DFT results

harmonic transition-state theory on r2SCAN+rVV10//rev-vdW-DF2 gives the reaction N2H4* → 2 NH2* on Ru(10-15) precovered with 2.4 Me-amd per nm² (1.69 nm² cell, Me-amd: N,N'-dimethylacetamidinate) (remark: the same calculation in rev-vdW-DF2 missed its lab check on clean surfaces' barriers; any barrier to entering the layer is left out) a log10 of the reactive sticking probability at 300 °C, assuming no blocking by the layer of 0.0.
harmonic transition-state theory on r2SCAN+rVV10//rev-vdW-DF2 predicts that HCOOH* → COOH* + H* on Mo(110) precovered with 4.5 N(CH₃)₂/nm² (simulation cell of 1.12 nm² in the surface plane) (remark: the same calculation in rev-vdW-DF2 missed its lab check on clean surfaces' barriers; the layer rearranges into a higher form than its reference, and a lower one may exist; any barrier to entering the layer is left out) has a log10 of the reactive sticking probability at 300 °C, assuming no blocking by the layer of 0.0.